Crystal	System	Functional	Remark	Adsorption energy of the intact molecule, negative when bound [eV]
amorphous SiO2 surface with an OH density of 4.1 nm⁻²	HfI4 adsorbed, 1.45 nm² periodic slab model	r2SCAN+rVV10	not checked against measurements; one patch of a glass that a learned potential made; the reference surface relaxed to a lower form; the slab has a lower form	-1.35